Computed values

Crystal; Symmetry; System; Functional; Remark; W_sep(with Ir) − W_sep(pure) per Ir atom for rigid cleavage [eV]; Ideal cleavage strength (rigid separation, estimated at the opening where the r2SCAN stress peaks) [GPa]; Peak traction change Δσ_max/σ_max,0 relative to the pure crystal (estimated at the r²SCAN peak opening) [%]
CoSi2; Fm-3m; cleavage through a sheet of Ir on Co sites in the (111) plane, fluorite-type structure, 2.05 Ir per nm² or 1 per 4 primitive cells of the plane, neutral cell, cut between atomic planes 1.53 Å apart, with Si outermost on both sides; r2SCAN+rVV10 on r2SCAN geometries; not checked against measurements; -0.46; 30.3; -4.8